We ran AM05 on a (111) slab of Ni$_{3}$Fe (about 8 Å thick, with Co for the outermost Ni) (remark: doubtful) and found that its spin polarisation near the Fermi level is -69.48 %.